| Crystal | Case | Functional | Remark | Bond dissociation energy at 0 K [eV] |
|---|---|---|---|---|
| splitting of a free LaCl2 molecule into neutral LaCl and Cl fragments | - | CCSD(T)//ωB97X-D3(BJ) | not checked against measurements; a ground state's spin is unsure | 5.12 |
| cleavage of the CH2Cl–CH3 bond in gas-phase C2H5Cl | parent molecule: chloroethane | ωB97M-V//ωB97X-D3(BJ) | not checked against measurements | 3.78 |
| gas-phase dissociation OPh → Ph + O | parent molecule: phenoxyl radical | r2SCAN-D4//ωB97X-D3(BJ) | not checked against measurements | 5.47 |
| gas-phase dissociation InCl(OMe) → In(OMe) + Cl | - | r2SCAN-D4//ωB97X-D3(BJ) | not checked against measurements | 2.23 |
| splitting of a free SiH2(NiPr2) molecule into neutral SiH(NiPr2) and H fragments | - | CCSD(T)//ωB97X-D3(BJ) | not checked against measurements | 2.09 |
| the gas-phase dissociation GeFI3 → GeI3 + F | - | B2GP-PLYP-D3(BJ)//ωB97X-D3(BJ) | not checked against measurements | 4.75 |
| gas-phase dissociation SnH3(SMe) → SnH3 + SMe | - | r2SCAN-D4//ωB97X-D3(BJ) | not checked against measurements | 2.76 |
| gas-phase dissociation MoEtCl4 → MoCl4 + C2H5 | - | B2GP-PLYP-D3(BJ)//ωB97X-D3(BJ) | not checked against measurements | 1.07 |